{"compound": "amorphous SiO2 with 4.1 OH per nm²", "system": "reaction [C2H3O2]* + CoCp(CO)2 → [C2H3O2]Co(C5H5)(CO)* + CO (CoCp(CO)2 = dicarbonyl(cyclopentadienyl)cobalt) at a full inhibitor layer of acetic acid (bound by AcOH + OH* → C2H3O2* + H2O; 3.4 per nm²), 1.45 nm² cell, gas at 10 Pa", "method": "transition-state theory on rev-vdW-DF2//r2SCAN+rVV10", "remark": "not checked against measurements; one patch of a glass that a learned potential made; the slab has a lower form; with estimated vibrations", "Arrhenius activation energy of desorption of the gaseous product (250 °C) [eV]": 0.36, "log10 of the rate constant of desorption of the gaseous product in s⁻¹ (250 °C)": 11.4}
{"compound": "amorphous HfO₂ surface with an OH density of 6.7 nm⁻²", "system": "reaction O-H* + Hf(OiPr)4 → O-Hf(OiPr)3* + iPrOH (Hf(OiPr)4 = tetraisopropoxohafnium) at a full inhibitor layer of (dimethylamino)trimethylsilane (bound by SiMe3(NMe2) + H* → SiC3H9* + C2H7N; 2.5 per nm²), in-plane cell area 1.19 nm², pressure of the gas 10 Pa", "method": "transition-state theory on ωB97M-V//r2SCAN+rVV10", "remark": "not checked against measurements; a surface atom is drawn up, over an unknown barrier; one patch of a glass that a learned potential made; with estimated vibrations", "Arrhenius activation energy of desorption of the gaseous product (250 °C) [eV]": 0.70, "log10 of the rate constant of desorption of the gaseous product in s⁻¹ (250 °C)": 10.6}
{"compound": "a-Si₃N₄ with 4.3 NH₂/nm² and 4.3 NH/nm²", "system": "reaction N-H* + Rh(acac)3 → N-Rh(acac)2* + Hacac (Rh(acac)3 = tris(acetylacetonato)rhodium), in-plane cell area 2.33 nm², pressure of the gas 10 Pa", "method": "transition-state theory on rev-vdW-DF2//r2SCAN+rVV10", "remark": "not checked against measurements; its edge-sharing tetrahedra may be unusually reactive; one patch of a glass that a learned potential made; the slab has a lower form", "Arrhenius activation energy of desorption of the gaseous product (250 °C) [eV]": 0.98, "log10 of the rate constant of desorption of the gaseous product in s⁻¹ (250 °C)": 9.9}